{"compound": "BaMg11Zn", "space_group": "C2/m", "system": "neutral Mg interstitial, 52-atom cell", "method": "r2SCAN+SOC", "DOS within ~0.4 eV of E_F [states/eV per atom]": 0.401}
{"compound": "monoclinic Ni8Sc3Mg", "space_group": "Cm", "method": "DFT (r2SCAN)", "lattice parameter along the a axis [Å]": 8.348, "b-axis lattice constant [Å]": 4.819, "lattice constant c [Å]": 8.360}